Calculated properties

At the r2SCAN+rVV10 level, the (010) surface of Ba2InAlSe5 in Cmc21 (ending in In over Se, from the bulk band edges) shows an electron affinity χ of 4.3 eV. According to r2SCAN with HSE06 band edges, the point defect V_Ta in Sr4RhTaO8 in Cmmm, no. 65 (remark: further charges may be stable) has an unpaired electron number in the q = -2 state of 3, an unpaired electron number in the q = -4 state of 1 and an unpaired electron number in the q = -5 state of 0.00. According to r²SCAN, SmBS3 (100) in Pna2_1, no. 33 (a half-occupied layer of S termination above Sm, B, S, S, S, S, B, Sm and 2 S) has a shift of the outer S atoms toward the vacuum, relative to the slab midplane of 0.07 angstrom. According to HSE, F on Se's site in BiInSe3 in R3m (site 3a at 0 0 0.82) has a charge-state transition level (0/+1) referenced to the VBM of 1.22 eV and a charge-state transition level (0/+1) under the CBM of 0.00 eV. According to r2SCAN+rVV10, the point defect V_Si^0 in CuSiO3 in Pmma, no. 51 (silicon-rich environment) has a defect formation energy without geometry optimisation of 14.28 eV. At the HSE level, a nearest-neighbor H_i–Li_Be pair in wurtzite BeO shows a charge-state transition level (0/+1) referenced to the VBM of 0.13 eV, a charge-state transition level (0/+1) under the CBM of 9.45 eV, a charge-state transition level (−2/0) referenced to the VBM of 6.31 eV and a charge-state transition level (−2/0) under the CBM of 3.27 eV. At the r2SCAN+rVV10 level, MnS6F2 in C2/m, no. 12 shows an energy per unit area required to peel a layer from the bulk of 24.9 meV/Å^2, an energy per atom required to isolate a layer from the bulk of 88 meV atom⁻¹, an ionisation energy of the monolayer of 5.69 eV and an electron affinity (EA) of a single layer of 4.05 eV. According to r2SCAN with HSE06 band edges, the point defect S_F in KAsF6 in R-3m, no. 166 (at the defect's most favorable μ limit) (remark: further charges may be stable) has a formation energy (EF = Eg/2) of 2.21 eV.